First-principles data

the cubic CoSi (110)/monoclinic Cu$_2$SnS$_3$ (010) interface was studied in r2SCAN+rVV10, where its minimum interfacial distance equals 2.16 Å and its interface dipole Δ equals 0.16 eV.
the B2 TbZn (100)/cubic ScPd$_3$ (100) interface was studied in r2SCAN+rVV10, where its ideal work of separation (W$_{sep}$) equals 3.78 J/m², its minimum interfacial distance equals 2.50 Å and its work function of the film minus that of the substrate equals -1.68 eV.